Simulation summary

Within GGA-PBEsol, YInSe2(11-20) surface [R3m, #160] (8.1-Å-thick slab) is found to have an electron affinity of 3.22 eV.